Q: What does r²SCAN+rVV10 give for tBuOH adsorbed on bare C54-TiSi2(001) (coverage 0.64 per nm², intact) (remark: the thin slab distorts; the surface is metastable, as it has a lower form)?
A: The E_def(surface) is 0.08 eV, the ΔE_def of the adsorbate is 0.05 eV, the interaction energy of the deformed adsorbate and surface is -1.41 eV and the nonlocal dispersion contribution to the adsorption energy is -0.33 eV.

Task: estimate the RPA@PBEsol//r²SCAN+rVV10 result for HCl adsorption on clean Ia-3 Y2O3(111) (molecular adsorption, coverage 0.52 nm⁻²) (remark: not checked against measurements; at best metastable, as a reacted form is lower in r2SCAN+rVV10).
Answer: adsorption energy E_ads (negative = exothermic) -0.32 eV